At the r²SCAN level, P on Ge's site at the 30° Shockley partial in Ge (Fd-3m) (Burgers vector 1/6⟨112⟩, line along ⟨110⟩, glide plane (111), core structure: glide set, with its core atoms paired along the line, one defect per 16.1 Å of line) shows a distance from P to its nearest atom (in the bulk, charge +1) of 2.43 Å and a Löwdin charge of P (in the bulk, charge +1) of 0.07 e.
At the PBEsol level, substitutional P on the Ta site at the 1/2⟨111⟩ screw dislocation in tantalum (Im3̄m) (b = 1/2⟨111⟩, ξ ∥ ⟨111⟩, defect repeated periodically every 8.5 Å along the line) shows a distance from P to its nearest atom (in the bulk) of 2.74 Å and a Löwdin charge of P (in the bulk) of -0.18 e.